{"compound": "LiFeMoO4Cl", "space_group": "No. 11", "system": "In-on-Fe substitution, sublattice concentration 1/4", "method": "r2SCAN", "theoretical widest gap near the Fermi level [eV]": 1.136, "theoretical gap between filled and empty levels [eV]": 0.000}